Simulation summary

[r²SCAN] monoclinic TaNb2Mo8 (space group C2/m, No. 12), +2% (001) biaxial strain, out-of-plane dimension fixed: density of states within about 0.4 eV of the Fermi level = 0.510 states/eV per atom, mean in-plane stress, positive in tension = 10.00 GPa
[r²SCAN] tetragonal Na2SrCdSb2 (space group P-4m2, No. 115): mean electron mass = 0.10 electron masses
[HSE06] rhombohedral ZnPbSSe (space group R3m, No. 160): theoretical band gap = 0.43 eV
[LC-ωPBE] trigonal LaPtSbO6 (space group P-31c, No. 163) (remark: doubtful: it includes the strain energy of another functional's geometry): energy relative to the P312 order = -0.303 meV/atom
[BLYP] trigonal CsYMnCl6 (space group P-31c, No. 163): largest spin moment on one atom = 4.489 μB
[OFR2] hexagonal CaNi3CuB (space group P6/mmm, No. 191): density of states within about 0.4 eV of the Fermi level = 0.378 states/eV per atom
[PET-OMat-S (machine-learned potential)] AuSn2Bi (space group P21/m) (remark: without LO-TO splitting): top optical phonon = 116 cm⁻¹
[PET-MAD-S 1.6 (machine-learned potential)] monoclinic Ge7Si5 (space group Pm, No. 6): elastic Debye temperature = 393.9 K
[HSE06] orthorhombic MgZn3S2Se2 (space group Pmm2, No. 25), constrained to the CdZn3S2Se2 lattice: bulk modulus = 57 GPa
[r²SCAN-L] monoclinic Ti4NbMo3Fe4 (space group P2/m, No. 10), pressurized to 4 GPa: density of states within about 0.4 eV of the Fermi level = 1.042 states/eV per atom
[r²SCAN+D3(BJ)] tetragonal AmNTe (space group P4/nmm, No. 129) (remark: doubtful; without LO-TO splitting): top optical phonon = 488 cm⁻¹
[PET-MAD-S 1.6 (machine-learned potential)] tetragonal Pd5Cu3 (space group I4mm, No. 107), constrained to the Ag5Cu3 lattice: elastic constant C44 = 49.49 GPa, Poisson's ratio (Hill average) = 0.324, longitudinal speed of sound in a polycrystal = 3.785 km/s, transverse speed of sound in a polycrystal = 1.930 km/s, elastic Debye temperature = 260.0 K
[HSE06] tetragonal Ag2LiSbTe4 (space group I-42m, No. 121): theoretical band gap = 0.80 eV
[PBEsol] triclinic CuTaVO6 (space group P-1, No. 2), P-1 ordering, 33% unlike pairs (remark: not the ground state): energy of formation = -2.14 eV per atom
[LDA] B2 TaRu: density of states within about 0.2 eV of the Fermi level = 1.481 states/eV per atom, mean Fermi velocity = 3.463 10⁵ m/s
[PET-OMat-S (machine-learned potential)] orthorhombic Be3MoN3 (space group Cmcm, No. 63): energy of formation = -0.68 eV per atom
[vdW-DF-cx] monoclinic ZrSeTe (space group C2/m, No. 12): density of states within about 0.2 eV of the Fermi level = 0.135 states/eV per atom
[HSE06] monoclinic MgHgTe2 (space group C2/c, No. 15): theoretical band gap = 1.53 eV
[rev-vdW-DF2] C2H2Cl4 (space group P21/c) (remark: doubtful): hole mass (harmonic mean over directions) = 2.960 m_e
[vdW-DF2] PdCo2PtGe2 (space group Amm2), at 1.5 GPa: net moment = 0.00 μB per atom
[GLLB-SC] Mg2NCl (space group R-3m) (remark: doubtful): hole mass (harmonic mean over directions) = 0.984 m_e
[AM05] rhombohedral Bi2PS (space group R-3m, No. 166) (remark: doubtful): density of states within about 0.2 eV of the Fermi level = 0.454 states/eV per atom
[PBEsol] orthorhombic Ta3FePt (space group Cmme, No. 67), constrained to the Ta3FeNi lattice: theoretical band gap = 0.00 eV
[HSEsol] rhombohedral Mg2YSbO6 (space group R3, No. 146), [0001], [1-100] shear strain component = +1.2%: theoretical smallest direct gap = 5.460 eV
[HSE06] Cu2HgSiS2TeSe (space group P1): theoretical smallest direct gap = 1.178 eV
[PBEsol] tetragonal PbSnTe2 (space group P4/mmm, No. 123): bulk modulus = 46 GPa
[HSE06] ScCsSe2O8 (space group P-3m1) (remark: doubtful): hole mass (harmonic mean over directions) = 2.788 m_e
[r²SCAN] 1T-platinum ditelluride, +2% (0001) biaxial strain, out-of-plane dimension fixed: mean distance to the nearest neighbour = 2.730 Å, shortest distance from Te to its first shell of neighbours = 2.730 Å, longest distance from Te to its first shell of neighbours = 2.730 Å
[PBEsol] rhombohedral Ba4ZrTaRu2O12 (space group R-3m, No. 166), under biaxial strain of +1% in the (0001) plane: theoretical band gap = 0.00 eV
[r²SCAN+D3(BJ)] CuNCO (space group Cmcm), at 8 GPa: volume = 10.1 Å³ per atom
[PET-OMat-S (machine-learned potential)] Cu5In2Sn2 (space group P-3m1), at 0.5 GPa: volume = 19.1 Å³ per atom
[HSE06] triclinic Al5GaN5As (space group P1, No. 1), under biaxial strain of +1.2% in the (001) plane: longest distance from N to its first shell of neighbours = 2.059 Å, strain normal to the (001) plane = -0.961 %